compound  space group  functional  calculated smallest valence-to-conduction band separation at the same k-point [eV]  mass density [g/cc]  decomposition energy (negative if stable) [meV atom⁻¹]
Mg2Ge3O8  C2/m  HSEsol  5.80  4.99  30